Simulation summary

HfO₂ in the antipolar Pbca structure, dual-substituted on the cation sublattice with 12.5% Lu and 12.5% Nb, fully relaxed, single Hf₂₄Lu₄Nb₄O₆₄ SQS / r2SCAN+rVV10 (remark: not checked against measurements) / shortest pseudocubic lattice parameter 4.996 Å / pseudocubic lattice parameter b_pc, with a_pc ≤ b_pc ≤ c_pc 5.059 Å / longest pseudocubic lattice parameter 5.222 Å